Simulation summary

Within r2SCAN + SOC, BaSrMgBi2 (space group Cmc2_1) (remark: The undoped crystal's own electrons and holes change the coefficient by 10 μV/K or more up to 10¹⁹ per cm³ at 600 K and up to 10¹⁹ at 900 K, and the second set's often at heavier doping and lower temperature too. Those values, of which some even have their sign reversed, hang on the gap, and on giving electrons and holes the same relaxation time. r2SCAN usually makes a gap too narrow. HSE06 gives these bands a gap of 0.32 eV) is found to have a undoped Seebeck coefficient (a, 300 K) of -346 μV/K, a undoped Seebeck coefficient (a, 600 K) of -209 μV/K, a undoped Seebeck coefficient (a, 900 K) of -163 μV/K, a undoped Seebeck coefficient (b, 300 K) of 186 μV/K, a undoped Seebeck coefficient (b, 600 K) of 104 μV/K and a undoped Seebeck coefficient (b, 900 K) of 93 μV/K.
β-diplatinum silicide was studied in r2SCAN + SOC (remark: The undoped crystal's own electrons and holes change the coefficient by 10 μV/K or more up to 10²¹ per cm³ at 300 K, up to 10²¹ at 600 K and up to 10²¹ at 900 K, and the second set's often at heavier doping and lower temperature too. Those values hang on the overlap, and on giving electrons and holes the same relaxation time. HSE06 gives these bands no gap), where its undoped Seebeck coefficient (300 K) equals 7 μV/K, its undoped Seebeck coefficient (600 K) equals 14 μV/K and its undoped Seebeck coefficient (900 K) equals 19 μV/K.
Within HSE06 + SOC, Bi3InSn2Se8 (space group C2/m) is found to have a undoped Seebeck coefficient (best conducting, 300 K) of -165 μV/K, a undoped Seebeck coefficient (best conducting, 600 K) of -116 μV/K, a undoped Seebeck coefficient (best conducting, 900 K) of -94 μV/K, a undoped Seebeck coefficient (second, 300 K) of -172 μV/K, a undoped Seebeck coefficient (second, 600 K) of -131 μV/K and a undoped Seebeck coefficient (second, 900 K) of -105 μV/K.
arsenopyrite (iron arsenide sulfide) was studied in r2SCAN + SOC (remark: The undoped crystal's own electrons and holes change the coefficient by 10 μV/K or more up to 10¹⁸ per cm³ at 600 K and up to 10²⁰ at 900 K, and the second set's often at heavier doping and lower temperature too. Those values, of which some even have their sign reversed, hang on the gap, and on giving electrons and holes the same relaxation time. r2SCAN usually makes a gap too narrow), where its undoped Seebeck coefficient (600 K) equals -71 μV/K and its undoped Seebeck coefficient (900 K) equals -126 μV/K.